Calculated properties

* 2L α-In2Se3 (AcBbA/BcCaB, tetrahedral sides inward), sites labeled bottom to top, uppercase for anions and lowercase for cations: DFT-LDA (remark: not checked against measurements; a layer's own planes slip at some shifts, so it may keep its form only by symmetry) calculated band-gap energy 0.47 eV
* Sc-substituted wurtzite GaN (50% cation-site substitution), +3% biaxially strained (0001) film, disorder represented by a single Ga24Sc24N48 SQS, concerted polarization flip through the flat-layered hexagonal structure: HSE06 on r2SCAN+rVV10 geometries calculated band-gap energy (at the transition state) 2.52 eV
* rock salt AlN with Ca on 25% of the cation sites and Hf on 25% of the cation sites, stress-free, one quasi-random Al24Ca12Hf12N48 cell: r2SCAN+rVV10 (remark: the same calculation in HSE06 missed its lab check) calculated band-gap energy (counting any defect levels) 1.96 eV
* polar orthorhombic (Pca21) Hf0.5Zr0.5O2 with Ga on 12.5% of the cation sites and Ta on 12.5% of the cation sites, stress-free, one quasi-random Hf12Zr12Ga4Ta4O64 cell: r2SCAN+rVV10 (remark: not checked against measurements) calculated band-gap energy (counting any defect levels) 4.03 eV
* B-doped rocksalt Ga0.75Sc0.25N with 2.08% of the cation sites substituted, 0 GPa, Ga35Sc12BN48 quasirandom supercell, single configuration: HSE06 on r2SCAN+rVV10 geometries (remark: this method missed its lab check) calculated band-gap energy (counting any defect levels) 2.81 eV
* Pca2₁ Hf0.5Zr0.5O2 with 6.25% Ge on the cation sites, epitaxially strained to the (001) plane of the polar phase at +3% biaxial strain, in its own lowest-energy orientation, single Hf15Zr15Ge2O64 SQS: HSE06 on r2SCAN+rVV10 geometries (remark: not checked against measurements; the best-oriented polar phase is strongly distorted) calculated band-gap energy (counting any defect levels) 5.70 eV
* (Zn, Si)-codoped w-Al0.75Sc0.25N with Zn on 2.08% and Si on 2.08% of cation sites, zero pressure, single Al34Sc12SiZnN48 SQS realization, uniform (no nucleation or domain walls) switching through the layered hexagonal structure: HSE06 on r2SCAN+rVV10 geometries calculated band-gap energy (at the transition state) 3.21 eV
* TiO2:Lu (rutile, 2 Lu_Ti + 1 V_O in 12 f.u.), configuration: lowest-energy found, stress: none, space group: Pm: DD-PBE0 on r2SCAN+rVV10 geometries (remark: not checked against measurements; the rutile cell can't hold a distortion that may lower it; 4f levels left out) calculated band-gap energy 3.49 eV
* polar orthorhombic (Pca21) ZrO2 with Lu on 6.25% of the cation sites and Nb on 6.25% of the cation sites, stress-free, one quasi-random Zr28Lu2Nb2O64 cell, uniform polarization reversal with oxygen crossing the cation planes, through Pbcm: HSE06 on r2SCAN+rVV10 geometries calculated band-gap energy (at the transition state) 4.75 eV
* Mg-doped layered hexagonal ZnO (50% of cation sites, layers held flat), epitaxially strained to the (0001) plane of the wurtzite phase at +3% biaxial strain, single Zn24Mg24O48 SQS: HSE06 on r2SCAN+rVV10 geometries (remark: this method missed its lab check) calculated band-gap energy (counting any defect levels) 3.76 eV
* polar Pca2₁ phase of HfO2 with 3.12 cat.% Sr and compensating vacancies on 1.56% of O sites, epitaxially strained to the (001) plane of the polar phase at -1% biaxial strain, in its own lowest-energy orientation, single Hf31SrO63 SQS: HSE06 on r2SCAN+rVV10 geometries (remark: not checked against measurements) calculated band-gap energy (counting any defect levels) 5.34 eV
* planar-constrained hexagonal h-AlN with 25% of the cations replaced by Ca and 12.5% by Ta, 0 GPa, Al30Ca12Ta6N48 quasirandom supercell, single configuration: HSE06 on r2SCAN+rVV10 geometries (remark: this method missed its lab check) calculated band-gap energy (counting any defect levels) 1.96 eV
* rutile TiO2 with 1 Al for Ti and 1 interstitial H in 8 formula units, lowest arrangement found, (101) film clamped to the lattice of MoO2, space group P1: DD-PBE0 on r2SCAN+rVV10 geometries (remark: not checked against measurements; for one orientation of the dopants) calculated band-gap energy 3.75 eV
* tetragonal (P42/nmc) ZrO2 with Ba on 6.25% of the cation sites and Mo on 6.25% of the cation sites, stress-free, one quasi-random Zr28Ba2Mo2O64 cell: r2SCAN meta-GGA (remark: not checked against measurements; the tetragonal cell is distorted, and is tetragonal only on average) calculated band-gap energy (counting any defect levels) 2.59 eV
* wurtzite-structure AlN with an overall cation-site B fraction of 8.33% and the dopants filling adjacent cation layers along c in turn, Al44B4N48 cell at its equilibrium lattice parameters: DFT-LDA (remark: the same calculation in HSE06 missed its lab check) calculated band-gap energy (counting any defect levels) 3.71 eV
* nonpolar orthorhombic Pbcn ZrO2 co-doped with 12.5% Sc on the cation sublattice and 6.25% F on the anion sublattice, 0 GPa, Zr28Sc4O60F4 quasirandom supercell, single configuration: HSE06 on r2SCAN+rVV10 geometries (remark: not checked against measurements) calculated band-gap energy (counting any defect levels) 6.13 eV
* polar Pca2₁ phase of Hf0.5Zr0.5O2 with 6.25 cat.% Ga and compensating vacancies on 1.56% of O sites, uniform switching through the tetragonal structure, (001) film, ε_biax = +1%, one quasirandom Hf15Zr15Ga2O63 cell: HSE06 on r2SCAN+rVV10 geometries (remark: the tetragonal structure is distorted) calculated band-gap energy (at the transition state) 5.17 eV
* parallel bilayer of H-WTe2 on H-MoTe2 in AbA CaC stacking, atomic planes listed from the bottom, A/B/C for anions, layers strained to share one in-plane unit cell: HSE06 on r2SCAN+rVV10 geometries (remark: not checked against measurements) calculated band-gap energy 1.38 eV
* wurtzite Al0.75Sc0.25N with La on 8.33% of the cation sites, stress-free, one quasi-random Al32Sc12La4N48 cell: HSE06 on r2SCAN+rVV10 geometries (remark: this method missed its lab check) calculated band-gap energy (counting any defect levels) 3.77 eV
* Ruddlesden-Popper Sr3Ti2O7, (001) film clamped to the lattice of SrVO3, space group Ccce: DFT-LDA (remark: not checked against measurements) calculated band-gap energy 2.15 eV
* polar orthorhombic (Pca21) ZrO2 with Be on 3.12% of the cation sites and compensating vacancies on 1.56% of the O sites, (001) film at -2% biaxial strain, one quasi-random Zr31BeO63 cell: HSE06 on r2SCAN+rVV10 geometries (remark: not checked against measurements) calculated band-gap energy (counting any defect levels) 5.19 eV
* tetragonal (P42/nmc) Hf0.5Zr0.5O2 with Zn on 3.12% of the cation sites and compensating vacancies on 1.56% of the O sites, stress-free, one quasi-random Zr16Hf15ZnO63 cell: HSE06 on r2SCAN+rVV10 geometries (remark: not checked against measurements) calculated band-gap energy (counting any defect levels) 5.69 eV
* Sr-substituted wurtzite ZnO (33.3% cation-site substitution), zero pressure, single Zn32Sr16O48 SQS realization, uniform (no nucleation or domain walls) switching through the layered hexagonal structure: HSE06 on r2SCAN+rVV10 geometries calculated band-gap energy (at the transition state) 2.99 eV
* Pca2₁ ZrO2 with Ce on 6.25% of cation sites, the dopants filling neighbouring cation planes one after another along b, Zr30Ce2O64 cell at its equilibrium lattice parameters: HSE06 on r2SCAN+rVV10 geometries (remark: not checked against measurements) calculated band-gap energy (counting any defect levels) 4.00 eV